First-principles data

| Compound | System | Functional | Remark | Result |
|---|---|---|---|---|
| methylated a-SiO2 slab modeling SiOCH, bearing 2.8 Si-CH3 groups and 1.4 OH groups per nm² | reaction MoF6 → MoF5* + F* (opening one of the surface's Si-O bonds), surface cell area 1.45 nm² | rev-vdW-DF2//r2SCAN+rVV10 | r2SCAN+rVV10 missed its lab check on barriers; one patch of a glass that a learned potential made; the slab may have a lower form | activation energy from the adsorbed state 1.09 eV; apparent activation energy relative to the separated reactants 0.70 eV |
| otherwise uncovered silicon (001) surface with 2×1 periodicity | reaction GeH3* → GeH2* + H* (decomposition of an adsorbed fragment; the group's H moves to a surface Si atom that is three or more bonds from its site, and its Ge atom bonds to a surface Si atom that is two bonds from its site) at the two atoms of one dimer (Si-GeH3 and Ge-H), 2.36 nm² supercell | HSE06-D3(BJ)//r2SCAN+rVV10 | r2SCAN+rVV10 missed its lab check on barriers; a bare dimer is flat rather than buckled in some state; a lower path may exist; a spin crossing wasn't calculated; a structure isn't fully relaxed; other bonds change too; the saddle covers only part of the step | E_act 0.89 eV |